Relaxed structures from a DFT study of Zn on Ga's site at the P core of the 30° Shockley partial in GaP (F-43m)

They can include metastable forms and reference structures, such as a clean host or a free molecule. Learned potentials proposed many of the starting structures, and made any amorphous part.

The defect in the dipole's cell (Ga287P288Zn, charge +1), relaxed in r2SCAN:
576
Lattice="20.6184 -18.908 0.9328 19.5518 18.908 -0.8187 0 0 15.4207" pbc="T T T"
P 12.015 9.039 -0.341
Ga 27.621 9.832 -0.278
P 16.531 5.89 -0.173
Ga 25.43 6.683 -0.184
P 18.737 9.031 -0.159
P 25.409 9.034 -0.198
Ga 14.257 9.818 -0.229
Ga 20.962 9.814 -0.151
P 14.282 12.191 -0.211
P 21.066 2.74 -0.057
Ga 16.584 3.53 -0.106
Ga 23.273 3.532 -0.074
P 23.219 5.888 -0.138
Ga 18.758 6.67 -0.141
P 20.967 12.174 -0.123
Ga 16.526 12.967 -0.137
Ga 23.188 12.96 -0.147
P 16.586 15.332 -0.063
P 23.211 15.317 -0.08
Ga 14.603 0.375 0.049
Ga 18.831 16.132 -0.033
P 18.97 -0.401 0.072
Ga 21.18 0.383 0.057
P 12.463 -0.435 0.171
Ga 12.497 -2.776 0.274
Ga 25.815 -2.764 0.257
P 28.165 -6.684 0.4
P 30.426 -3.473 0.422
Ga 10.318 -6.044 0.45
Ga 30.405 -5.868 0.495
P 10.353 -3.738 0.459
P 8.073 -6.739 0.568
Ga 5.866 -2.787 0.686
Ga 32.694 -2.712 0.812
P 5.895 -0.414 0.812
Ga 3.755 0.42 0.913
P 39.621 -0.406 1.036
Ga 37.419 0.402 1.088
P 4.06 2.768 1.147
P 32.845 -0.352 1.182
Ga 6.34 3.526 1.219
P 6.388 5.894 1.319
Ga 33.163 3.624 1.435
P 33.203 5.965 1.472
Ga 8.645 6.65 1.501
P 9.236 -0.594 1.631
P 10.972 2.684 1.61
P 30.952 2.895 1.622
Ga 28.746 6.752 1.627
P 28.742 9.088 1.635
Ga 10.894 9.842 1.563
Ga 13.174 3.517 1.725
P 13.164 5.888 1.658
P 26.553 5.911 1.736
Ga 15.394 6.672 1.737
P 15.386 9.038 1.711
Ga 24.295 9.815 1.739
P 17.72 2.742 1.846
Ga 26.593 3.556 1.809
P 19.881 5.885 1.796
Ga 22.1 6.671 1.79
P 22.076 9.028 1.774
Ga 17.619 9.817 1.765
P 17.636 12.181 1.792
P 24.292 12.168 1.763
Ga 19.867 12.968 1.813
P 28.883 -0.397 1.937
P 24.397 2.747 1.858
Ga 19.938 3.526 1.86
P 19.916 15.33 1.887
Ga 22.147 16.129 1.874
P 15.645 -0.399 2.04
P 22.313 -0.409 1.995
Zn 11.316 0.38 2.033
Ga 17.852 0.386 2.001
Ga 24.511 0.39 1.979
P 18.009 -16.141 2.104
Ga 20.24 -15.344 2.077
P 20.232 -3.546 2.116
Ga 15.77 -2.752 2.138
Ga 22.451 -2.766 2.124
P 20.299 -12.984 2.157
Ga 15.871 -12.17 2.216
Ga 22.534 -12.202 2.172
P 15.87 -9.82 2.242
P 22.551 -9.839 2.203
Ga 24.788 -9.063 2.249
Ga 18.093 -9.039 2.201
P 18.068 -6.684 2.189
P 24.777 -6.698 2.227
Ga 20.29 -5.904 2.177
P 13.567 -3.553 2.226
P 26.969 -3.546 2.218
Ga 30.933 0.635 2.236
Ga 13.613 -5.903 2.263
Ga 27.011 -5.913 2.3
Ga 9.185 -2.861 2.3
Ga 29.195 -2.727 2.265
P 29.279 -9.872 2.396
Ga 11.419 -9.058 2.371
P 11.406 -6.717 2.399
P 31.534 -6.679 2.452
Ga 6.955 -5.959 2.509
Ga 33.784 -5.922 2.641
P 6.974 -3.615 2.559
Ga 7.239 0.362 2.608
P 33.84 -3.553 2.715
Ga 36.106 -2.781 2.807
P 2.727 -0.41 2.846
Ga 0.535 0.403 2.894
P 36.331 -0.419 3
Ga 34.148 0.376 3.076
P 7.503 2.693 3.13
P 34.253 2.761 3.306
Ga 9.792 3.435 3.45
Ga 32.098 6.74 3.419
P 9.77 5.833 3.464
P 29.86 6.029 3.544
P 12.015 9.034 3.515
Ga 29.877 3.712 3.558
Ga 12.01 6.65 3.558
Ga 14.256 9.815 3.627
Ga 27.628 9.847 3.581
P 14.28 12.186 3.645
P 14.338 2.731 3.694
P 27.727 2.763 3.717
Ga 16.569 3.518 3.75
P 16.524 5.883 3.681
P 23.225 5.892 3.718
Ga 18.753 6.668 3.715
Ga 25.436 6.692 3.668
P 18.737 9.031 3.696
P 25.414 9.044 3.658
Ga 20.964 9.818 3.705
P 20.977 12.181 3.732
Ga 16.522 12.963 3.722
Ga 23.203 12.971 3.707
P 21.072 2.742 3.798
Ga 23.279 3.535 3.779
P 16.579 15.327 3.801
P 23.254 15.334 3.774
Ga 18.82 16.126 3.828
P 19.006 -0.403 3.925
P 25.611 -0.408 3.933
Ga 14.446 0.374 3.945
Ga 21.207 0.386 3.915
Ga 27.797 0.385 3.875
P 21.335 -16.14 3.997
Ga 16.912 -15.337 4.048
Ga 23.579 -15.346 4.013
Ga 19.112 -2.759 4.035
P 12.226 -0.427 4.047
P 16.967 -12.978 4.123
P 23.644 -12.985 4.102
Ga 19.193 -12.191 4.093
P 19.203 -9.831 4.125
Ga 21.432 -9.05 4.127
P 21.413 -6.69 4.112
Ga 16.955 -5.9 4.118
Ga 23.643 -5.915 4.14
P 23.588 -3.554 4.072
P 16.902 -3.547 4.061
Ga 25.811 -2.762 4.11
Ga 25.891 -12.211 4.168
P 25.917 -9.84 4.19
Ga 14.763 -9.039 4.181
P 14.74 -6.691 4.174
P 28.171 -6.675 4.25
Ga 12.446 -2.749 4.153
P 12.549 -9.834 4.264
Ga 28.161 -9.059 4.297
Ga 10.26 -5.884 4.313
Ga 30.41 -5.85 4.34
P 10.223 -3.504 4.32
P 30.44 -3.453 4.251
P 8.062 -6.714 4.426
Ga 5.938 -2.792 4.531
Ga 32.732 -2.746 4.644
P 6.184 -0.426 4.62
Ga 3.942 0.391 4.74
Ga 31.014 0.63 4.732
P 39.588 -0.412 4.911
P 33.065 -0.414 5.018
Ga 37.403 0.404 4.961
P 4.091 2.755 4.993
Ga 6.357 3.518 5.048
P 6.396 5.889 5.162
Ga 33.196 3.63 5.252
P 33.216 5.969 5.321
Ga 8.646 6.653 5.349
P 31.001 2.877 5.424
Ga 10.894 9.845 5.414
P 10.943 2.658 5.497
P 13.148 5.866 5.517
Ga 28.748 6.753 5.489
P 28.743 9.088 5.496
Ga 13.187 3.491 5.591
Ga 26.598 3.556 5.625
P 26.555 5.912 5.589
Ga 15.386 6.659 5.592
Ga 22.101 6.672 5.643
P 15.38 9.028 5.567
P 22.076 9.029 5.629
Ga 17.616 9.811 5.62
Ga 24.294 9.813 5.595
P 17.636 12.176 5.648
P 24.288 12.166 5.625
P 17.725 2.744 5.695
P 24.402 2.748 5.713
Ga 19.941 3.529 5.711
P 19.882 5.887 5.65
Ga 19.868 12.966 5.667
P 19.921 15.329 5.738
Ga 22.152 16.134 5.717
P 15.68 -0.407 5.838
P 29.085 -0.341 5.773
Ga 17.876 0.388 5.827
Ga 24.52 0.392 5.848
Ga 20.236 -15.339 5.933
P 22.32 -0.406 5.868
P 18.007 -16.139 5.957
P 20.298 -12.98 6.012
Ga 22.532 -12.192 6.027
P 18.07 -6.682 6.049
Ga 20.293 -5.902 6.035
P 20.236 -3.544 5.977
Ga 15.78 -2.761 5.979
Ga 22.456 -2.764 5.982
Ga 11.209 0.343 6.037
Ga 15.88 -12.166 6.065
P 15.875 -9.816 6.1
P 22.554 -9.831 6.057
Ga 24.792 -9.054 6.105
Ga 18.097 -9.037 6.058
P 24.788 -6.686 6.081
Ga 13.621 -5.921 6.106
Ga 27.025 -5.898 6.149
P 13.58 -3.573 6.051
P 26.998 -3.526 6.063
Ga 29.229 -2.691 6.096
P 29.28 -9.871 6.249
Ga 11.42 -9.063 6.189
P 11.408 -6.723 6.188
P 31.531 -6.676 6.302
Ga 6.952 -5.968 6.379
Ga 9.165 -2.885 6.369
Ga 33.785 -5.933 6.5
P 6.953 -3.624 6.454
P 33.84 -3.565 6.576
P 2.757 -0.403 6.644
Ga 36.102 -2.78 6.671
Ga 0.555 0.403 6.715
Ga 7.091 0.398 6.674
P 36.313 -0.413 6.888
Ga 34.143 0.436 6.929
P 7.464 2.729 7.006
P 9.169 -0.597 7.061
P 34.261 2.792 7.154
Ga 9.766 3.448 7.339
Ga 29.881 3.636 7.349
P 9.765 5.837 7.316
Ga 32.099 6.752 7.261
P 29.881 5.975 7.387
Ga 12.008 6.651 7.415
P 12.014 9.035 7.368
Ga 27.621 9.831 7.44
P 16.53 5.892 7.536
Ga 25.432 6.683 7.52
P 25.41 9.034 7.513
Ga 14.257 9.811 7.484
P 14.283 12.184 7.504
P 14.371 2.734 7.555
P 27.719 2.785 7.563
Ga 16.591 3.533 7.603
Ga 23.277 3.534 7.629
P 23.221 5.89 7.574
Ga 18.758 6.672 7.569
P 18.736 9.032 7.553
Ga 20.962 9.815 7.56
P 20.967 12.175 7.589
Ga 16.526 12.963 7.578
Ga 23.189 12.96 7.564
P 23.211 15.318 7.633
Ga 27.896 0.438 7.66
P 21.069 2.741 7.653
P 16.587 15.33 7.657
Ga 18.833 16.13 7.684
P 21.341 -16.14 7.846
P 18.979 -0.4 7.787
P 25.7 -0.397 7.772
Ga 14.63 0.388 7.77
Ga 21.189 0.385 7.775
Ga 16.931 -15.33 7.905
Ga 23.587 -15.349 7.858
P 23.646 -12.987 7.949
Ga 19.199 -12.187 7.949
P 16.891 -3.543 7.92
P 23.608 -3.543 7.925
Ga 19.106 -2.757 7.891
P 12.475 -0.446 7.872
P 16.973 -12.973 7.978
Ga 25.895 -12.22 8.016
P 19.209 -9.828 7.98
P 25.918 -9.847 8.043
Ga 14.757 -9.038 8.036
Ga 21.438 -9.046 7.983
P 14.73 -6.688 8.035
P 21.423 -6.685 7.967
Ga 16.948 -5.899 7.975
Ga 23.654 -5.906 7.993
Ga 12.5 -2.808 7.993
Ga 25.837 -2.758 7.955
P 12.531 -9.81 8.117
P 28.167 -6.68 8.105
P 30.423 -3.467 8.103
Ga 28.16 -9.065 8.151
Ga 10.319 -6.053 8.16
Ga 30.406 -5.867 8.195
P 10.349 -3.743 8.167
P 8.072 -6.739 8.283
Ga 5.867 -2.791 8.395
Ga 32.696 -2.783 8.489
P 5.908 -0.415 8.526
Ga 3.761 0.419 8.63
P 32.962 -0.407 8.807
P 39.628 -0.408 8.766
Ga 37.43 0.403 8.818
P 4.061 2.768 8.86
Ga 6.338 3.531 8.926
P 6.386 5.896 9.029
Ga 33.221 3.645 9.104
Ga 30.982 0.641 9.222
P 33.212 5.977 9.169
Ga 8.643 6.645 9.212
P 9.216 -0.605 9.326
P 10.985 2.689 9.338
P 30.994 2.922 9.302
Ga 28.76 6.728 9.331
P 28.749 9.07 9.349
Ga 10.893 9.838 9.272
Ga 13.213 3.518 9.445
P 13.16 5.883 9.37
P 26.558 5.913 9.443
Ga 15.396 6.668 9.45
P 15.383 9.034 9.425
Ga 24.296 9.816 9.449
Ga 26.592 3.562 9.485
P 19.881 5.888 9.506
Ga 22.1 6.674 9.499
P 22.077 9.031 9.484
Ga 17.618 9.815 9.477
P 17.634 12.179 9.506
P 24.294 12.17 9.474
Ga 19.867 12.966 9.526
P 17.723 2.744 9.556
P 24.403 2.747 9.563
Ga 19.941 3.529 9.568
P 19.917 15.328 9.603
Ga 22.147 16.128 9.588
P 22.346 -0.404 9.705
P 28.994 -0.387 9.693
Ga 11.31 0.366 9.72
Ga 17.863 0.389 9.711
Ga 24.553 0.392 9.679
P 18.014 -16.139 9.816
Ga 20.246 -15.341 9.789
P 20.243 -3.543 9.826
Ga 15.78 -2.759 9.849
Ga 22.465 -2.762 9.832
P 15.656 -0.402 9.752
P 20.301 -12.981 9.868
Ga 15.885 -12.167 9.918
Ga 22.536 -12.198 9.882
P 15.876 -9.819 9.95
P 22.555 -9.835 9.913
Ga 18.099 -9.037 9.91
P 18.074 -6.683 9.899
P 24.786 -6.689 9.937
Ga 20.297 -5.901 9.886
P 13.576 -3.563 9.939
P 26.993 -3.533 9.925
Ga 24.792 -9.058 9.959
Ga 13.617 -5.917 9.975
Ga 27.022 -5.907 10.007
Ga 9.195 -2.89 10.02
Ga 29.236 -2.755 9.981
P 29.278 -9.876 10.106
Ga 11.421 -9.065 10.079
P 11.407 -6.722 10.109
P 31.529 -6.682 10.159
Ga 6.958 -5.957 10.222
P 6.976 -3.609 10.271
Ga 7.216 0.385 10.337
Ga 33.78 -5.932 10.354
P 33.826 -3.556 10.428
Ga 36.092 -2.783 10.52
P 2.728 -0.411 10.564
Ga 0.534 0.403 10.616
P 36.265 -0.409 10.717
Ga 34.095 0.454 10.776
P 7.502 2.704 10.844
P 34.25 2.803 11.017
Ga 32.108 6.729 11.125
Ga 9.79 3.43 11.201
P 9.774 5.825 11.172
P 12.013 9.033 11.225
Ga 29.847 3.652 11.259
P 29.879 5.98 11.251
Ga 12.012 6.648 11.275
Ga 14.254 9.816 11.341
Ga 27.631 9.841 11.288
P 14.349 2.735 11.416
P 27.697 2.783 11.43
P 16.525 5.884 11.394
P 23.225 5.893 11.425
Ga 18.754 6.668 11.426
Ga 25.435 6.692 11.375
P 18.738 9.031 11.407
P 25.416 9.044 11.366
Ga 20.965 9.817 11.415
P 14.275 12.191 11.362
P 20.978 12.179 11.443
Ga 16.518 12.965 11.433
Ga 23.204 12.97 11.418
P 21.073 2.743 11.505
Ga 16.582 3.522 11.464
Ga 23.278 3.538 11.483
P 16.568 15.332 11.513
P 23.256 15.333 11.485
Ga 18.813 16.128 11.539
P 19.013 -0.404 11.629
P 25.661 -0.407 11.64
Ga 21.213 0.387 11.614
Ga 27.836 0.443 11.593
P 21.335 -16.14 11.712
Ga 23.579 -15.346 11.727
Ga 19.117 -2.761 11.743
Ga 14.472 0.383 11.65
Ga 16.932 -15.328 11.761
P 16.967 -12.972 11.835
P 23.642 -12.985 11.813
Ga 19.197 -12.187 11.804
P 19.205 -9.828 11.836
Ga 21.435 -9.048 11.837
P 21.418 -6.687 11.823
Ga 16.957 -5.905 11.827
P 16.907 -3.551 11.771
P 23.6 -3.548 11.783
Ga 25.83 -2.768 11.821
P 12.229 -0.417 11.762
Ga 25.888 -12.212 11.88
P 25.915 -9.842 11.9
Ga 14.765 -9.048 11.89
P 14.742 -6.7 11.885
Ga 23.649 -5.911 11.85
Ga 12.444 -2.767 11.855
P 12.548 -9.843 11.973
Ga 28.158 -9.064 12.007
P 28.165 -6.682 11.962
Ga 10.263 -5.892 12.026
P 10.223 -3.508 12.04
P 30.423 -3.481 11.98
P 8.063 -6.718 12.136
Ga 30.406 -5.879 12.058
Ga 5.939 -2.79 12.247
P 6.183 -0.424 12.34
Ga 32.694 -2.775 12.355
Ga 3.941 0.393 12.454
P 39.553 -0.408 12.619
P 32.937 -0.397 12.678
Ga 37.358 0.408 12.679
P 4.092 2.756 12.705
Ga 6.357 3.52 12.774
P 6.396 5.891 12.872
Ga 33.211 3.641 12.986
P 33.208 5.975 13.041
Ga 8.646 6.654 13.06
Ga 10.894 9.842 13.128
Ga 30.959 0.643 13.161
P 10.941 2.662 13.225
P 30.982 2.925 13.184
P 13.148 5.866 13.231
Ga 28.752 6.735 13.197
P 28.746 9.075 13.199
Ga 13.188 3.491 13.316
P 26.551 5.916 13.299
Ga 15.387 6.659 13.306
P 15.38 9.028 13.277
P 22.076 9.027 13.339
Ga 17.616 9.812 13.33
Ga 24.294 9.812 13.305
P 24.289 12.164 13.334
P 17.727 2.743 13.408
P 24.389 2.746 13.419
Ga 19.944 3.528 13.421
Ga 26.576 3.567 13.362
P 19.883 5.886 13.36
Ga 22.101 6.671 13.353
P 17.635 12.177 13.355
Ga 19.868 12.966 13.375
P 19.92 15.329 13.444
Ga 22.151 16.134 13.426
P 15.681 -0.408 13.543
Ga 17.877 0.387 13.528
Ga 24.509 0.391 13.544
Ga 20.232 -15.34 13.647
P 22.312 -0.409 13.563
P 28.968 -0.396 13.564
P 17.997 -16.138 13.677
P 20.294 -12.981 13.725
Ga 22.529 -12.194 13.739
Ga 20.292 -5.904 13.745
P 20.234 -3.546 13.686
Ga 15.778 -2.762 13.685
Ga 22.454 -2.766 13.69
Ga 15.88 -12.167 13.782
P 15.872 -9.818 13.813
P 22.551 -9.833 13.769
Ga 24.79 -9.059 13.818
Ga 18.095 -9.038 13.77
P 18.069 -6.684 13.76
P 24.782 -6.691 13.794
Ga 13.621 -5.92 13.811
P 13.578 -3.571 13.757
P 26.985 -3.538 13.787
Ga 11.188 0.349 13.79
Ga 11.42 -9.069 13.901
P 11.409 -6.728 13.9
Ga 27.019 -5.911 13.868
Ga 29.228 -2.762 13.855
P 29.279 -9.871 13.957
P 31.529 -6.68 14.02
Ga 6.951 -5.968 14.089
Ga 9.16 -2.878 14.094
Ga 33.776 -5.917 14.215
P 6.951 -3.626 14.165
P 33.815 -3.539 14.3
P 2.747 -0.402 14.346
Ga 36.082 -2.775 14.381
Ga 0.547 0.403 14.414
Ga 7.092 0.403 14.394
P 36.229 -0.403 14.591
Ga 34.037 0.443 14.716
P 7.473 2.735 14.72
P 9.153 -0.601 14.79
P 34.236 2.797 14.893
P 9.763 5.85 15.021
Ga 32.091 6.749 14.993
Ga 9.779 3.465 15.084
P 29.867 5.983 15.108
Ga 12.008 6.656 15.131
Ga 29.847 3.647 15.156
P 14.367 2.731 15.271
P 27.688 2.78 15.282
Ga 27.797 0.433 15.449
P 25.623 -0.407 15.48
P 21.339 -16.141 15.555
Ga 16.915 -15.333 15.625
Ga 23.585 -15.349 15.569
P 23.591 -3.552 15.637
P 16.885 -3.541 15.629
Ga 19.099 -2.757 15.599
P 16.964 -12.976 15.695
P 23.646 -12.987 15.659
Ga 19.192 -12.19 15.663
Ga 25.895 -12.222 15.73
P 19.204 -9.832 15.692
Ga 21.433 -9.051 15.694
Ga 14.752 -9.036 15.749
P 14.725 -6.685 15.744
P 21.415 -6.691 15.679
Ga 16.943 -5.897 15.685
Ga 23.645 -5.914 15.706
P 12.528 -9.812 15.831
P 25.917 -9.849 15.754
Ga 28.159 -9.067 15.863
